First-principles data

1. CGeSi2 (I-42d): GFN1-xTB (tight binding) computed E_gap 0.83 eV
2. N3Ta2W (P-62c), in the Ta2NbN3 lattice: HSE06 computed E_gap 0.00 eV
3. ordered Zr0.25Ti0.75S2 (R-3m), at 1.5 GPa: r2SCAN+rVV10 computed E_gap 0.00 eV
4. C2In2TiZr3 (P3m1): PBEsol+DMFT computed E_gap 0.00 eV
5. GeO4Ti (F-43m): GW (G0W0@r2SCAN) computed E_gap 7.18 eV
6. Zn2SnSiN4 (I-4), +2% biaxial strain in the (001) plane: DD-RSH-CAM computed E_gap 3.13 eV
7. Ag2AlLa2Si (P3m1): BEEF-vdW computed E_gap 0.00 eV
8. CdZnSeTe (R3m), +0.8% biaxial strain in the (10-10) plane: HSE06 computed E_gap 1.53 eV
9. CaSe2 (C2/c): HSE06 computed E_gap 1.33 eV
10. MgMoN2 (P63/mmc), +1.5% biaxial strain in the (10-10) plane: DD-r2SCANH computed E_gap 1.29 eV
11. CsRb3Tl2In2Te4 (Pm): HSE06 computed E_gap 1.54 eV
12. Cl4Si (C2/c), at 3 GPa: HLE16 computed E_gap 6.27 eV
13. BaSrAg2Te2F2 (P4mm): r2SCAN-L computed E_gap 1.78 eV
14. CdHgMgTe4Zn (Cm): HSE06 computed E_gap 1.36 eV
15. AlBGa3N5 (R3m): HISS computed E_gap 4.67 eV
16. Ag2HgGeS2Te2 (Fmm2): HSE06 (remark: doubtful) computed E_gap 0.48 eV